Calculated properties

Calculations on LuCo4Ga (space group F-43m) with LDA yield a magnetic moment of 0.5 Bohr magnetons per atom.
Calculations on CsRb3Cu2O4 (space group Amm2) with PBEsol yield a magnetic moment of 0.2 Bohr magnetons per atom.
Calculations on FeF4 (space group Cmmm, no. 65) with rVV10 (remark: not the ground state) yield a magnetic moment of 0.0 Bohr magnetons per atom.
Calculations on Sr2EuAl (space group P4mm, no. 99) with r2SCAN yield a magnetic moment of 1.9 Bohr magnetons per atom.
With LDA, we obtain for LiRuF6 (space group P312, no. 149) (under biaxial strain of +2.4% in the (0001) plane, other dimensions fixed) a magnetic moment of 0.4 Bohr magnetons per atom.
Calculations on TaPd2Ni (space group P4/mmm, no. 123) with r2SCAN-L yield a magnetic moment of 0.2 Bohr magnetons per atom.
Calculations on Mn6InGaC2 (space group Fm-3m, no. 225) with PBEsol yield a magnetic moment of 0.8 Bohr magnetons per atom.
With WC, we obtain for LaCo2Si2 (space group I4/mmm, no. 139) (lattice fixed to that of LaOs2Si2) a magnetic moment of 0.2 Bohr magnetons per atom.
With PBEsol, we obtain for MnIr3 (space group P4/mmm, no. 123) (+0.75% (110) biaxial strain) (remark: not the ground state) a magnetic moment of 0.0 Bohr magnetons per atom.
Calculations on CoPdNi2N (space group P4/mmm, no. 123) with WC (remark: not the ground state) yield a magnetic moment of 0.0 Bohr magnetons per atom.
With LDA, we obtain for Ti2CuPd5 (space group I4/mmm) (-2.4% biaxial strain in the (001) plane) a magnetic moment of 0.1 Bohr magnetons per atom.
With LDA+U, we obtain for NaDyS2 (space group R-3m) a magnetic moment of 1.2 Bohr magnetons per atom.
Calculations on CmPt2 (space group Fd-3m, no. 227) with optPBE-vdW yield a magnetic moment of 2.3 Bohr magnetons per atom.
Calculations on NiWO4 (space group P2/c) (+3% biaxial strain in the (100) plane, other dimensions held) with HSE06 (remark: not the ground state) yield a magnetic moment of 0.3 Bohr magnetons per atom.
With r2SCAN, we obtain for YCo2SiAs (space group I4mm, no. 107) a magnetic moment of 0.3 Bohr magnetons per atom.
Calculations on Ti3Mg2 (space group R-3m, no. 166) (-2.4% (0001) biaxial strain) with r2SCAN yield a magnetic moment of 0.4 Bohr magnetons per atom.